Within r2SCAN meta-GGA, WTiSn2Se8 in C2/m, #12 (-1% (001) biaxial strain) is found to have a V/N of 25.3 Å³ per atom.

Within r2SCAN meta-GGA, Ag4Cd2SiGeS8 in Pm, #6 (+1% (001) biaxial strain) is found to have a hole effective mass mh* harmonically averaged over directions of 1.015 m₀, a strain energy of 0.984 meV/atom and a mean in-plane stress σ∥ (positive = tensile) of 0.730 GPa.

Within r2SCAN meta-GGA, CoPtNiSi3 in Pmm2 (-3.6% uniaxial strain along [100]) is found to have a calculated energy band gap of 0.00 eV.

InGeSb in P6_3mc, #186 was studied in HSE06 hybrid DFT (remark: doubtful: it includes the strain energy of another functional's geometry), where its formation energy equals 0.10 eV per atom.